compound & case & functional & remark & eQV_zz/h (⁶⁷Zn) [MHz] \\
\hline
sapphire (Al2O3) & C-Zn pair (C_Al–Zn_Al), charge +2, spin 1, about C1 symmetry, nucleus: Zn with 5 O at 1.92 to 2.12 Å, part of the defect, 1.96 Å from the atom with the most spin & PBEsol on HSE06 geometries & the sign means little, as η is near 1 & -16.8 \\